Task: estimate the r²SCAN+rVV10 result for Cu2SiTe2Se [Cmc21].
Answer: bulk modulus B 65 GPa